DFT results

compound, symmetry, case, method, remark, result
AlTaO4 (aluminum orthotantalate), P2/c, -, DFT (r2SCAN), -, ΔH_f -3.20 eV atom⁻¹
Li8Cu16GaSi7, Fm-3m, -, DFT (r2SCAN), -, volume per atom 11.7 Å³ per atom
forsterite (Mg2SiO4), Pnma, -, Boltzmann equation in r2SCAN, -, "r2SCAN BTE coherent share of κ_lat at 300 K 5.00 %; mean ratio of phonon line width to phonon frequency at 300 K (DFT-BTE, r2SCAN) 1.20 %"
ScHf3S6, C2/m, -, "r2SCAN+rVV10, from the Fermi surface", -, ⟨ħω_p⟩ 4.23 eV
CsRbSn2O3, R-3m, -, r2SCAN+rVV10, -, volume per atom 24.2 Å³ per atom
Hf2TeO6, P21/c, -, r2SCAN+D4, -, bulk modulus 115 GPa
Al19CrO30, P1, -, r2SCAN+U, the magnetic order is undecided, highest magnetic moment on any atom 2.40 μ_B; J_s 0.08 T; energy of the lowest non-ferromagnetic order relative to the ferromagnetic state -1 meV per magnetic atom
YNi2ScO7, Imma, temperature: 300, r2SCAN+U, -, "κ_ph ∥ c (300 K, BTE, r2SCAN with Hubbard U) 4.47 W m⁻¹ K⁻¹"